First-principles data

According to r2SCAN, SmPdP(11-20) (P63/mmc, No. 194) (d_slab = 4.1 Å) has an electron work function of 3.8 eV. At the HSEsol level, BaIrAs2(001) (Cmcm, No. 63) (d_slab = 6.8 Å) shows an electron work function of 3.4 eV. At the r2SCAN+SOC level, Mg5La2Y(110) (I4/mmm, No. 139) (d_slab = 12.9 Å) shows an electron work function of 3.3 eV. According to PBEsol, the (110) surface of WIr2In (P4/mmm) (8.1 Å film) has an electron work function of 4.7 eV. At the HSE06 level, LaNi2Ga(10-10) (P63/mmc, No. 194) (d_slab = 10.8 Å) shows an electron work function of 3.4 eV. According to LDA, TiIr8(110) (I4/mmm, No. 139) (d_slab = 23.0 Å) has an electron work function of 5.0 eV. According to r2SCAN, UAsS(100) (P4/nmm, No. 129) (d_slab = 7.6 Å) has an electron work function of 4.1 eV. According to HSE03, a sheet of Mo4ReS8Se2 (Cm) (1 layer) has an electron work function of 4.1 eV. According to r2SCAN, the (001) surface of CaMg2Ir (Cmcm) (12.0 Å film) has an electron work function of 3.4 eV. At the r2SCAN level, a (11-20) thin film of LiYbPb (thickness of about 10 Å, with substitution of the outermost Li by Na) shows an electron work function of 3.0 eV. At the HSE06 level, HfNi2B2(100) (I4/mmm, No. 139) (d_slab = 8.5 Å) shows an electron work function of 4.3 eV. According to PBEsol, the (11-20) surface of HfZrAsP (R3m) (7.3 Å film) has an electron work function of 4.0 eV. According to r2SCAN, PrCu2Si2(100) (I4/mmm, No. 139) (d_slab = 4.0 Å) has an electron work function of 3.7 eV. At the PBEsol level, the (010) surface of PbSn5Se6 (C2/m) (19.0 Å film) (remark: doubtful) shows an electron work function of 4.4 eV. At the PBEsol level, a (100) thin film of SrZn2Al2 (~8 Å thick, indexed on the ordered crystal's axes, outermost Al replaced by Ga) shows an electron work function of 3.6 eV. At the PBEsol level, Sc4RhAu2Ag(10-10) (R-3m, No. 166) (d_slab = 6.8 Å) shows an electron work function of 3.5 eV. At the LDA level, VNi3(100) (Pmmn, No. 59) (d_slab = 8.1 Å) shows an electron work function of 5.3 eV. At the r2SCAN level, the (001) surface of PdNi4Cu4 (I4/mmm) (7.1 Å film) shows an electron work function of 4.7 eV. According to PBEsol, the (100) surface of BaAgSi (Immm) (8.9 Å film) has an electron work function of 3.2 eV. According to vdW-DF3-opt2, a (100) thin film of BaMg2Ge2 (thickness ≈ 9 Å) has an electron work function of 3.4 eV. At the r2SCAN level, RuAsSe(001) (P21/c, No. 14) (d_slab = 14.1 Å) (remark: doubtful) shows an electron work function of 4.9 eV. At the PBEsol level, a (010) thin film of TiNi5 (thickness of about 10 Å, with substitution of the outermost Ni by Au) shows an electron work function of 5.4 eV. According to HSE12s, the (11-20) surface of SrMgPd4Sn2 (R-3m) (4.5 Å film) has an electron work function of 3.8 eV. At the vdW-DF3-opt2 level, MgPd2Cu(110) (Fm-3m, No. 225) (d_slab = 10.7 Å) shows an electron work function of 4.6 eV. According to HSE06, a (11-20) thin film of CsPtF6 (with a thickness of about 8 Å, orientation given in the ordered crystal's own axes) has an electron work function of 9.1 eV. At the LDA level, a 2D form of PoSbBr (P3m1, No. 156) (number of layers: 4) (remark: doubtful) shows an electron work function of 6.7 eV. According to BLYP, SrPtAuSn2(100) (P4/nmm, No. 129) (d_slab = 4.7 Å) has an electron work function of 2.9 eV. According to HISS, LiScIrSb(110) (F-43m, No. 216) (d_slab = 9.0 Å) has an electron work function of 2.4 eV. According to r2SCAN, IrCu3(10-10) (P63/mmc, No. 194) (d_slab = 9.0 Å) has an electron work function of 4.9 eV. According to PBEsol, a 2D form of ZrSnS2Te2 (remark: doubtful) has an electron work function of 5.4 eV. According to LDA, a (10-10) thin film of Zr6Ga2Al (~13 Å thick, indexed on the ordered crystal's axes, outermost Ga replaced by Si) has an electron work function of 3.8 eV. At the HSE06 level, ZrTaIr2(110) (P4/mmm, No. 123) (d_slab = 10.5 Å) shows an electron work function of 4.2 eV.